Simulation summary

DFT (PBEsol) gives Y3Pt2Si3 in Cmcm (remark: without LO-TO splitting) a highest phonon wavenumber at q = 0 (without LO–TO splitting) of 351 cm-1.
HISS predicts that Se on the S site (Se<sub>S</sub>) in LuSBr in No. 59 (1 in 8) has a calculated widest gap in the density of states around E<sub>F</sub> of 4.153 eV and a calculated energy of the lowest unoccupied state relative to the highest occupied state of 4.153 eV.